Calculated properties

Crystal & System & Theory & Remark & Result \\
\hline
SiMe3Cl adsorbed on β-Si3N4(10-10) with 4.5 NH2 and 4.5 NH per nm² & coverage 0.76 per nm², intact & rev-vdW-DF2//r2SCAN+rVV10 & not checked against measurements & ΔE_ads (negative means binding) -0.57 eV \\
HF adsorbed on Si-terminated Mo3Si(110) precovered with 8.9 F per nm² & 1.35 nm² cell & r2SCAN+rVV10//rev-vdW-DF2 & the same calculation in rev-vdW-DF2 missed its lab check on clean surfaces; the surface itself rearranges & binding energy to the surface (negative if bound) -1.06 eV \\